{"compound": "a single Na adatom on Au(100)", "method": "RPBE", "remark": "the same calculation in r2SCAN+rVV10 missed its lab check on metal adatoms", "Eb of the adatom relative to the free atom (negative = bound) [eV]": -2.130}